- In-Ga-Zn oxide (amorphous, 4:2:3 metal atomic ratio), Ga atom (bonded to 5 O; 3.31 Å from the defect) at an O vacancy holding one H (charge -1; as H on metal; the missing O was bonded to 2 In and 2 Zn; nearest metals In at 2.1 Å, Zn at 2.2 Å, Zn at 2.3 Å, In at 2.4 Å and In at 2.8 Å): r2SCAN meta-GGA (remark: such values missed their lab check; a learned potential made the glass; it may ionize in a larger cell; metals trap two of the electrons, and in HSE06 such forms are almost never as stable as charge +1) ⁷¹Ga quadrupole coupling C_Q (eQV_zz/h) 15.7 MHz, quadrupolar asymmetry 0.75
- buckled-dimer p(2×2) phase of the clean (100) face of germanium, SiH2Cl2 adsorbed, 1.28 nm² cell, gas at 10 Pa: transition-state theory on rev-vdW-DF2//r²SCAN+rVV10 (remark: this method missed its lab check on desorption) log10 θeq of the intact molecule at 250 °C, neglecting reactions -8.7
- gaseous Co(CO)(NO), name: carbonyl(nitrosyl)cobalt: ωB97M-V//ωB97X-D3(BJ) (remark: spin-contaminated) anion relaxation energy (E_relaxed − E_neutral geometry) -0.54 eV
- formation of MoBr2* and NH2* from Mo(NH2)Br2* on the Mo/N-terminated (001) facet of β-phase Mo2N: rev-vdW-DF2 breaking Mo-N bond distance at the TS 3.21 angstrom, TS imaginary mode frequency with a frozen slab (absolute value) 133 cm⁻¹, q_Bader(ads) at the TS -0.95 e, change in forward activation energy on including zero-point energy -0.05 eV
- Ge + Xe system (two neutral atoms in free space), lowest electronic state found, relative to the separate atoms: scalar-relativistic Hartree-Fock (remark: not checked against measurements) E_int at R = 0.3 Å 10226.1 eV, E_int at R = 0.35 Å 6933.3 eV, E_int at R = 0.4 Å 4869.2 eV, E_int at R = 0.45 Å 3425.1 eV, E_int at R = 0.5 Å 2478.5 eV, E_int at R = 0.6 Å 1404.0 eV
- low-density amorphous InGaZnO4 (5.24 g/cm³), O atom (bonded to 2 Ga and 1 Zn; 3.07 Å from the defect) at an O vacancy (charge +2; the missing O was bonded to 1 In, 1 Ga and 1 Zn; nearest metals In at 2.3 Å, Zn at 2.4 Å, Ga at 2.8 Å, In at 3.1 Å and Ga at 3.4 Å): r2SCAN meta-GGA (remark: such values missed their lab check; a learned potential made the glass) ¹⁷O C_Q 5.05 MHz, quadrupolar asymmetry 0.79
- an extra O atom in amorphous MoN, in one cell, at the most stable site, with nearby atoms Mo 2.10, Mo 2.12, Mo 2.21, Mo 2.25, Mo 2.37 Å away: r2SCAN meta-GGA (remark: a most stable site has a host atom moved to another place, and a lower one may have been missed; a learned potential made the glass) atoms-in-molecules (AIM) net charge on the O atom -1.18 e, est. partial vol. of O 0.4 Å3, max. displacement u_max of the host atoms (reached by N) 2.77 angstrom
- amorphous SiO2 with 4.1 OH per nm², MoCl5 adsorbed on a full inhibitor layer of butyl(dimethylamino)dimethylsilane (bound by SiMe2(nBu)(NMe2) + H* → SiC6H15* + C2H7N; 2.1 per nm²), 1.45 nm² cell, gas at 10 Pa: transition-state theory on rev-vdW-DF2//r²SCAN+rVV10 (remark: not checked against measurements; one patch of a glass that a learned potential made; the slab has a lower form; with estimated vibrations) log10 θeq of the intact molecule at 400 °C, neglecting reactions -9.0